Simulation summary

ZnGaInO<sub>4</sub> [P2/m, No. 10], Mg–vacancy defect pair (Mg<sub>Zn</sub>–V<sub>Zn</sub>), cation-ordered structure, total magnetic moment 1 μB for q = -1 and 0 μB for q = -2
functional: DD-r2SCAN
remark: one charge is never the lowest (negative U)
(-/2-) charge transition level above the VBM: 1.81 eV
(-/2-) charge transition level below the CBM: 2.28 eV

ZnO, Ru atom occupying a Zn lattice site
functional: DD-RSH-CAM
remark: less sure for a partly filled d or f shell; a charge may not be stable; the host's gap may be too wide
(2+/+) charge transition level above the VBM: 2.51 eV
(2+/+) charge transition level below the CBM: 1.43 eV

4H-SiC, S atom occupying a C lattice site paired with a vanadium atom occupying a Si lattice site, ground-state configuration in each charge state
functional: r2SCAN
remark: not checked against measurements
(+/0) charge transition level above the VBM: 2.45 eV
pressure derivative of the (+1/0) level position above the valence-band maximum: 7 meV/GPa
rate of change with pressure of E<sub>C</sub> − E<sub>T</sub> for the (+1/0) level: -4 meV/GPa

monoclinic ZrO<sub>2</sub>, K atom occupying a Zr lattice site
functional: r2SCAN with HSE06 band edges
remark: a charge may not be stable; the host's gap may be too narrow; the carriers probably lie mostly on the host's atoms
(+/0) charge transition level above the VBM: 1.25 eV
(+/0) charge transition level below the CBM: 3.96 eV

bromellite (BeO), Se atom occupying an O lattice site
functional: r2SCAN with HSE06 band edges
remark: an unsure finite-size correction; a charge may not be stable; the host's gap may be too narrow
(4+/3+) charge transition level above the VBM: 0.81 eV
(4+/3+) charge transition level below the CBM: 8.75 eV
(3+/2+) charge transition level above the VBM: 0.98 eV
(3+/2+) charge transition level below the CBM: 8.59 eV

Al<sub>3</sub>GaP<sub>4</sub> [P-43m, No. 215], Ni atom occupying an Al lattice site, alloy with ordered site occupancies
functional: r2SCAN with HSE06 band edges
remark: not converged with the cell's size; less sure for a partly filled d or f shell; a charge may not be stable; this method missed its lab check
(+/0) charge transition level above the VBM: 0.06 eV
(+/0) charge transition level below the CBM: 2.25 eV

single interstitial Ni atom in a-SrTiO<sub>3</sub>, ground-state site in each structural model, averaged over models
functional: PBEsol on r2SCAN geometries
remark: not checked against measurements; a learned potential made the glass
(3+/2+) charge transition level above the VBM: 0.63 eV
(2+/+) charge transition level above the VBM: 1.45 eV
(+/0) charge transition level above the VBM: 2.12 eV

single interstitial Co atom in a-Nb<sub>2</sub>O<sub>5</sub>, ground-state site in each structural model, averaged over models
functional: DD-PBE0 on r2SCAN geometries
remark: not checked against measurements; a learned potential made the glass; charge or spin leaves the guest in some cells; an electronic state is unsure
(2+/0) charge transition level above the VBM: 4.04 eV

AlGaSb<sub>2</sub> [P-4m2, No. 115], Bi atom occupying a Ga lattice site, alloy with ordered site occupancies
functional: G0W0@r2SCAN + r2SCAN+rVV10 relaxation energies
remark: spin-orbit coupling matters here, and is left out; a charge may not be stable; not converged with the cell's size; not checked against measurements
(2+/+) charge transition level above the VBM: 0.10 eV

wurtzite GaN [P63mc], As on N's site next to Cd on Ga's site, in its lowest form at each charge
functional: r2SCAN
remark: the pair may not be bound; its two charges lie on unlike sites or axes; not checked against measurements
(0/-) charge transition level above the VBM: 1.17 eV
pressure derivative of the (0/-1) level position above the valence-band maximum: 8 meV/GPa
rate of change with pressure of E<sub>C</sub> − E<sub>T</sub> for the (0/-1) level: 27 meV/GPa

single-atom Ni adsorbate on the S face of unsupported Janus 2H WSSe monolayer
functional: r2SCAN+rVV10
remark: such values missed their lab check
(+/0) charge transition level above the VBM: 0.04 eV
(+/0) charge transition level below the CBM: 1.81 eV
(+1/0) charge transition level relative to the vacuum level: -5.63 eV

Al<sub>7</sub>BN<sub>8</sub> [Cm, No. 8], Ni atom occupying an Al lattice site, atomically ordered alloy, substitution at the 4b Wyckoff site, 4 neighbouring N atoms, average site–N distance 1.90 Å
functional: DD-RSH-CAM
remark: less sure for a partly filled d or f shell; this method missed its lab check
(2+/0) charge transition level above the VBM: 1.73 eV
(2+/0) charge transition level below the CBM: 4.16 eV
(0/-) charge transition level above the VBM: 1.89 eV
(0/-) charge transition level below the CBM: 4.00 eV
(-/2-) charge transition level above the VBM: 5.32 eV
(-/2-) charge transition level below the CBM: 0.57 eV